Calculated properties

Crystal & Space group & Method & Result \\
\hline
InZn$_2$Hf$_2$ & P4/mbm & DFT-r2SCAN & Fermi-level DOS projected onto Hf 5d orbitals (per eV per Hf atom) 0.59; Fermi-level DOS projected onto Zn 3d orbitals (per eV per Zn atom) 0.013; Fermi-level DOS projected onto In 5s orbitals (per eV per In atom) 0.011; Fermi-level DOS projected onto In 5p orbitals (per eV per In atom) 0.078 \\
Au2SnTe3 & Imm2 & r²SCAN+rVV10 & Fermi-level DOS projected onto Au 5d orbitals (per eV per Au atom) 0.097; Fermi-level DOS projected onto Sn 5s orbitals (per eV per Sn atom) 0.066; Fermi-level DOS projected onto Sn 5p orbitals (per eV per Sn atom) 0.090; Fermi-level DOS projected onto Te 5s orbitals (per eV per Te atom) 0.009; Fermi-level DOS projected onto Te 5p orbitals (per eV per Te atom) 0.22 \\
Co$_8$HfMg$_3$ & R3m & DFT-r2SCAN & Fermi-level DOS projected onto Hf 5d orbitals (per eV per Hf atom) 0.57; Fermi-level DOS projected onto Co 3d orbitals (per eV per Co atom) 1.01 \\
CuNi$_{14}$As & Amm2 & DFT-r2SCAN & Fermi-level DOS projected onto Ni 3d orbitals (per eV per Ni atom) 1.13; Fermi-level DOS projected onto Cu 3d orbitals (per eV per Cu atom) 0.18; Fermi-level DOS projected onto As 4s orbitals (per eV per As atom) 0.071; Fermi-level DOS projected onto As 4p orbitals (per eV per As atom) 0.31 \\
Ag$_2$PdCa$_8$ & Cm & DFT-r2SCAN & Fermi-level DOS projected onto Ca 3d orbitals (per eV per Ca atom) 0.55; Fermi-level DOS projected onto Pd 4d orbitals (per eV per Pd atom) 0.073; Fermi-level DOS projected onto Ag 4d orbitals (per eV per Ag atom) 0.028 \\
In$_4$Pt & I4/mmm & DFT-r2SCAN & Fermi-level DOS projected onto Pt 5d orbitals (per eV per Pt atom) 0.19; Fermi-level DOS projected onto In 5s orbitals (per eV per In atom) 0.062; Fermi-level DOS projected onto In 5p orbitals (per eV per In atom) 0.40 \\
Sc3HfCu2 & P4/mmm & DFT-r2SCAN & Fermi-level DOS projected onto Sc 3d orbitals (per eV per Sc atom) 0.75; Fermi-level DOS projected onto Hf 5d orbitals (per eV per Hf atom) 1.06; Fermi-level DOS projected onto Cu 3d orbitals (per eV per Cu atom) 0.085 \\
GaInMg$_5$ & C2/c & DFT-r2SCAN & Fermi-level DOS projected onto In 5s orbitals (per eV per In atom) 0.075; Fermi-level DOS projected onto In 5p orbitals (per eV per In atom) 0.38; Fermi-level DOS projected onto Ga 4s orbitals (per eV per Ga atom) 0.077; Fermi-level DOS projected onto Ga 4p orbitals (per eV per Ga atom) 0.40 \\
Sc6Co2Ga & Immm & DFT-r2SCAN & Fermi-level DOS projected onto Sc 3d orbitals (per eV per Sc atom) 0.82; Fermi-level DOS projected onto Co 3d orbitals (per eV per Co atom) 0.48; Fermi-level DOS projected onto Ga 4s orbitals (per eV per Ga atom) 0.017; Fermi-level DOS projected onto Ga 4p orbitals (per eV per Ga atom) 0.19 \\
La2Co4GaGe3 & P-4m2 & DFT-r2SCAN & Fermi-level DOS projected onto La 5d orbitals (per eV per La atom) 0.64; Fermi-level DOS projected onto La 4f orbitals (per eV per La atom) 0.099; Fermi-level DOS projected onto Co 3d orbitals (per eV per Co atom) 0.87; Fermi-level DOS projected onto Ga 4s orbitals (per eV per Ga atom) 0.031; Fermi-level DOS projected onto Ga 4p orbitals (per eV per Ga atom) 0.45; Fermi-level DOS projected onto Ge 4s orbitals (per eV per Ge atom) 0.030 \\
La$_3$SbI$_3$ & I4$_1$32 & r²SCAN+rVV10 & Fermi-level DOS projected onto La 5d orbitals (per eV per La atom) 1.01; Fermi-level DOS projected onto La 4f orbitals (per eV per La atom) 0.20; Fermi-level DOS projected onto Sb 5s orbitals (per eV per Sb atom) 0.001; Fermi-level DOS projected onto Sb 5p orbitals (per eV per Sb atom) 0.065; Fermi-level DOS projected onto I 5p orbitals (per eV per I atom) 0.048 \\
tetragonal Y2MnNi4Ge3 & P-4m2 & DFT-r2SCAN & Fermi-level DOS projected onto Y 4d orbitals (per eV per Y atom) 0.78; Fermi-level DOS projected onto Mn 3d orbitals (per eV per Mn atom) 0.41; Fermi-level DOS projected onto Ni 3d orbitals (per eV per Ni atom) 0.56; Fermi-level DOS projected onto Ge 4s orbitals (per eV per Ge atom) 0.027; Fermi-level DOS projected onto Ge 4p orbitals (per eV per Ge atom) 0.38 \\
Ag5Au5Sn2 & C2/m & DFT-r2SCAN & Fermi-level DOS projected onto Ag 4d orbitals (per eV per Ag atom) 0.047; Fermi-level DOS projected onto Au 5d orbitals (per eV per Au atom) 0.079; Fermi-level DOS projected onto Sn 5s orbitals (per eV per Sn atom) 0.086; Fermi-level DOS projected onto Sn 5p orbitals (per eV per Sn atom) 0.55 \\
Mg3PdAg2 & P-3m1 & DFT-r2SCAN & Fermi-level DOS projected onto Pd 4d orbitals (per eV per Pd atom) 0.16; Fermi-level DOS projected onto Ag 4d orbitals (per eV per Ag atom) 0.030 \\
In$_4$HgSe$_3$ & Pmn2$_1$ & r²SCAN+rVV10 & Fermi-level DOS projected onto Hg 5d orbitals (per eV per Hg atom) 0.001; Fermi-level DOS projected onto In 5s orbitals (per eV per In atom) 0.006; Fermi-level DOS projected onto In 5p orbitals (per eV per In atom) 0.010; Fermi-level DOS projected onto Se 4p orbitals (per eV per Se atom) 0.011 \\
Al$_3$AgCu$_4$ & Pmma & DFT-r2SCAN & Fermi-level DOS projected onto Cu 3d orbitals (per eV per Cu atom) 0.069; Fermi-level DOS projected onto Ag 4d orbitals (per eV per Ag atom) 0.046; Fermi-level DOS projected onto Al 3p orbitals (per eV per Al atom) 0.28 \\
Pd$_4$VHf$_2$As$_4$ & Pm & DFT-r2SCAN & Fermi-level DOS projected onto Hf 5d orbitals (per eV per Hf atom) 0.28; Fermi-level DOS projected onto V 3d orbitals (per eV per V atom) 1.06; Fermi-level DOS projected onto Pd 4d orbitals (per eV per Pd atom) 0.17; Fermi-level DOS projected onto As 4s orbitals (per eV per As atom) 0.011; Fermi-level DOS projected onto As 4p orbitals (per eV per As atom) 0.15 \\
Pd8Cu2Te & C2/m & DFT-r2SCAN & Fermi-level DOS projected onto Pd 4d orbitals (per eV per Pd atom) 0.49; Fermi-level DOS projected onto Cu 3d orbitals (per eV per Cu atom) 0.19; Fermi-level DOS projected onto Te 5s orbitals (per eV per Te atom) 0.10; Fermi-level DOS projected onto Te 5p orbitals (per eV per Te atom) 0.45 \\
Cu$_3$PdSr$_2$Sb$_4$ & P-4m2 & DFT-r2SCAN & Fermi-level DOS projected onto Sr 4d orbitals (per eV per Sr atom) 0.24; Fermi-level DOS projected onto Pd 4d orbitals (per eV per Pd atom) 0.39; Fermi-level DOS projected onto Cu 3d orbitals (per eV per Cu atom) 0.13; Fermi-level DOS projected onto Sb 5s orbitals (per eV per Sb atom) 0.034; Fermi-level DOS projected onto Sb 5p orbitals (per eV per Sb atom) 0.49 \\
RuNb$_3$ & P4/mmm & DFT-r2SCAN & Fermi-level DOS projected onto Nb 4d orbitals (per eV per Nb atom) 0.41; Fermi-level DOS projected onto Ru 4d orbitals (per eV per Ru atom) 0.36 \\
Ag3ZnAl6 & P-3m1 & DFT-r2SCAN & Fermi-level DOS projected onto Ag 4d orbitals (per eV per Ag atom) 0.045; Fermi-level DOS projected onto Zn 3d orbitals (per eV per Zn atom) 0.017; Fermi-level DOS projected onto Al 3p orbitals (per eV per Al atom) 0.22 \\
GaCa$_2$Sr & Cmcm & DFT-r2SCAN & Fermi-level DOS projected onto Sr 4d orbitals (per eV per Sr atom) 0.32; Fermi-level DOS projected onto Ca 3d orbitals (per eV per Ca atom) 0.26; Fermi-level DOS projected onto Ga 4s orbitals (per eV per Ga atom) 0.011; Fermi-level DOS projected onto Ga 4p orbitals (per eV per Ga atom) 0.31 \\
Y2AgHg & Fm-3m & DFT-r2SCAN & Fermi-level DOS projected onto Y 4d orbitals (per eV per Y atom) 1.00; Fermi-level DOS projected onto Ag 4d orbitals (per eV per Ag atom) 0.080; Fermi-level DOS projected onto Hg 5d orbitals (per eV per Hg atom) 0.026 \\
Sn$_5$Al$_2$Ca$_5$ & C2/m & DFT-r2SCAN & Fermi-level DOS projected onto Ca 3d orbitals (per eV per Ca atom) 0.13; Fermi-level DOS projected onto Al 3p orbitals (per eV per Al atom) 0.10; Fermi-level DOS projected onto Sn 5s orbitals (per eV per Sn atom) 0.016; Fermi-level DOS projected onto Sn 5p orbitals (per eV per Sn atom) 0.19 \\